Simulation summary

compound; case; method; remark; result
the gas-phase dissociative ionization e⁻ + RuMeCl3 → RuMeCl2⁺ + Cl + 2 e⁻; -; B2GP-PLYP-D3(BJ)//ωB97X-D3(BJ); "not checked against measurements; a ground state's spin is unsure"; thermodynamic threshold energy at 0 K 11.73 eV
reaction Al(CH3CH(CH2)CH3)(Me-amd)* → Al(Me-amd)* + CH3CH(CH2)CH3* on Al-terminated RuAl(100); Me-amd: N,N'-dimethylacetamidinate; rev-vdW-DF2; the barrier may be far too high, as the path may not begin at the reactant's lowest pose; "Al-C separation at the saddle point for the dissociating bond 3.65 Å; ν_imag of the transition state (magnitude, slab frozen) 163 1/cm; net charge on the adsorbate at the saddle point (Bader partitioning) -1.19 e; ZPE difference between transition state and initial state -0.06 eV"
Te-substitutional Si in freestanding ML 2H-MoTe₂; -; dielectric-dependent range-separated hybrid r2SCAN; "depends on the cell's size; a charge is only barely stable; such values missed their lab check"; "charge-state transition level (+/0) referenced to the VBM 0.10 eV; charge-state transition level (+/0) under the CBM 1.81 eV; vacuum-referenced (+1/0) charge transition level -5.30 eV"
gas-phase ion-pair formation e⁻ + HfCl4(NHMe2) → HfCl3(NHMe2)⁺ + Cl⁻ + e⁻; -; r2SCAN-D4//ωB97X-D3(BJ); not checked against measurements; thermodynamic threshold energy at 0 K 7.08 eV
1.0×10²¹ cm⁻³ Sb-doped SiC (polytype 4H, P63mc, Si-site dopant fraction 2.08%); periodic supercell, dopant charge state q = 0, h site next to 4 C, undoped r2SCAN cell parameters, site point group 3m, SOC not included; HSE06 on r2SCAN geometries; "not checked against measurements; another form is close in energy, and other methods may prefer it"; Fermi level position with respect to the conduction band edge (E_F − E_c) 0.336 eV
otherwise H-terminated Si(001)-(2×1) with rebonded SB steps; reaction Si2Cl6(g) → Si2Cl5* + Cl* (dissociative adsorption) at two neighbouring rebonded atoms at a step's foot (bare Si and bare Si), 4.73 nm² surface cell; HSE06-D3(BJ)//r2SCAN+rVV10; not checked against measurements; "E_ads of the unreacted molecule (negative = bound) -1.65 eV; reaction energy from separated reactants to product -3.21 eV"
amorphous In-Ga-Zn-O (In:Ga:Zn = 1:1:4); "O atom (neighbours Ga at 1.81 Å (which has 4 O), Zn at 1.94 Å (4 O), Ga at 1.98 Å (4 O); 2.94 Å from the defect) at an O vacancy (charge 0; the missing O was bonded to 1 In, 1 Ga and 2 Zn; nearest metals Ga at 1.6 Å, Zn at 1.7 Å, In at 2.4 Å, Zn at 2.6 Å and Zn at 3.3 Å)"; HSE06 on r2SCAN geometries; "such values missed their lab check; a learned potential made the glass"; "oxygen-17 quadrupolar coupling C_Q 5.03 MHz; η (EFG) 0.34"
carbon-depositing step CH₃C* → CH₃* + C* on aluminum-terminated Al₃Ti(110); -; harmonic transition-state theory on optB88-vdW//rev-vdW-DF2; the same calculation in rev-vdW-DF2 missed its lab check on barriers; "log10(k_f/s⁻¹) at 200 °C -5.2; log10(k_f/s⁻¹) at 300 °C -2.0; log10(k_f/s⁻¹) at 400 °C 0.2"
In_Al near the a-Al₂O₃/a-InGaZnO₄ interface; at a depth of 0.2 Å in amorphous InGaZnO₄ from interface 1, 5-fold coordinated by O; HSE; "one site in one model; this method missed its lab check; includes rebonding"; mass-weighted distortion ΔQ (+2/0) 11.8 amu^½ Å
Ru(0001): cyclo[C(CH₃)CH₂CH₂CH₂CH₂]* → cyclo[C(CH₃)CH₂CH₂CH₂CH]* + H*; -; r2SCAN+rVV10//rev-vdW-DF2; not checked against measurements; ΔE of reaction with adsorbates at infinite separation -0.86 eV
(111) face of molybdenum with one tin atom incorporated substitutionally in its first atomic layer; -; RPBE on rescaled rev-vdW-DF2 geometries; the same calculation in rev-vdW-DF2 missed its lab check on pure metals; "energy to substitute tin for molybdenum, with solid α-tin and solid molybdenum as reservoirs -1.66 eV; E_seg (vs. equivalent site 5.2 Å deep, negative when this site is preferred) -2.85 eV"
amorphous Si₄₂C₁₀O₆₄ cell representing H-free SiOC with 9 at.% C; reaction Si-C + H2O → Si-OH + H-C of one molecule with one Si-C bond, at one 1.98 Å bond picked for a low product, with the attacked Si bonded to 3 O and 1 C, and the leaving C to 4 Si at angles of 108°, 108° and 120° to the bond; rev-vdW-DF2 on r2SCAN+rVV10 geometries; "not checked against measurements; the glass is a bond-switching model; other bonds change too"; pre-reactive complex energy relative to the separated reactants (free molecule and empty glass) -0.69 eV